First-principles data

amorphous SiO2 surface bearing 4.1 OH groups per nm², inhibitor layer of isopropanol (bound by iPrOH → C3H7O* + H*, opening a bond of the surface), 1.45 nm² cell, 0.7 molecules per nm²
functional: r²SCAN+rVV10
remark: one patch of a glass that a learned potential made; sensitive to the site; the slab has a lower form; this layer may not form
fraction of the surface covered by the molecules' van der Waals spheres: 0.16
diameter of the widest opening: 10.8 Å
mean height of the molecules' top atoms above the surface: 2.8 Å